Calculated properties

Crystal	System	Functional	Result
adsorbed AlH₃(N(CH₃)₃) on Ni₂Al₃(101̄1) with Al termination	-	rev-vdW-DF2	shortest bond from adsorbate Al to surface Al 2.64 Å; closest Al(ads)–Ni(surf) contact 2.75 Å; closest H(ads)–Al(surf) contact 1.74 Å; adsorbate Al–N bond length 2.08 Å; maximum C–N bond distance in the adsorbate 1.49 Å; maximum Al–H bond distance in the adsorbate 1.80 Å
adsorbed Al atom on Al-precovered Mo(110), precoverage 14.3 × 10¹⁴ cm⁻²	A = 1.75 nm²	rev-vdW-DF2	shortest bond from adsorbate Al to surface Al 2.59 Å
Al(CH₃)F₂ on Al-terminated D0₂₃-ZrAl₃(110)	-	rev-vdW-DF2	shortest bond from adsorbate Al to surface Al 2.85 Å; closest Al(ads)–Zr(surf) contact 2.98 Å; closest F(ads)–Al(surf) contact 1.87 Å; adsorbate Al–C bond length 1.96 Å; adsorbate C–H bond length 1.10 Å; adsorbate Al–F bond length 1.86 Å
Al(CH₃)₂Cl on Al-terminated NiAl(100)	-	rev-vdW-DF2	shortest bond from adsorbate Al to surface Al 2.51 Å; closest C(ads)–Al(surf) contact 2.11 Å; closest Cl(ads)–Al(surf) contact 2.36 Å; maximum Al–C bond distance in the adsorbate 2.29 Å; adsorbate Al–Cl bond length 2.40 Å
Al(CH₃)₂Cl* on acac-precovered Al₃Sc(111) (mixed Al–Sc termination, 2.5 acac ligands/nm²)	2.03 nm² cell, acac: acetylacetonate	rev-vdW-DF2	shortest bond from adsorbate Al to surface Al 2.69 Å; closest Al(ads)–Sc(surf) contact 3.37 Å; closest Cl(ads)–Sc(surf) contact 2.67 Å; adsorbate Al–C bond length 1.98 Å; adsorbate Al–Cl bond length 2.32 Å
Al(N(CH3)2) adsorbed on Al/Co-terminated CoAl(110) precovered with 14.3 Al per nm²	A = 0.91 nm²	rev-vdW-DF2	shortest bond from adsorbate Al to surface Al 2.64 Å; closest N(ads)–Al(surf) contact 2.04 Å; adsorbate Al–N bond length 2.01 Å; adsorbate C–N bond length 1.48 Å